We ran r²SCAN+rVV10, averaged at 300 K on AuCuI2 (C2/m, no. 12) and found that its mean hole mass is 0.56 mₑ.

When GeP2 (Pmc21, no. 26) is calculated with r²SCAN+rVV10, averaged at 300 K, the mean hole mass is 0.81 mₑ.